Computed values

cubic Ru₂UPa (space group F4̄3m, No. 216)
functional: DFT (PBE)
total magnetic moment per atom: 0.0 μB per atom

orthorhombic SnCl₂ (stannous chloride) (space group Pmn2₁, No. 31)
functional: a learned potential, which relaxed it where DFT didn't
volume of the structure optimised with an ML potential alone: 25.36 Å³/atom
formation energy E_f from a purely MLIP-based relaxation: -1.141 eV atom⁻¹
MLIP E_hull (MLIP-relaxed structure): 25 meV atom⁻¹

Zr5Sn3Sb (space group P63/mcm)
functional: DFT (r2SCAN)
volumetric mass density: 7.69 g cm⁻³
atomisation energy per atom: 5.22 eV atom⁻¹
density of states at the Fermi level: 0.398 per eV per atom

cubic LiCrO₂ (lithium chromium oxide) (space group Fd3̄m, No. 227)
functional: PBE+U
total magnetic moment per atom: 0.0 μB per atom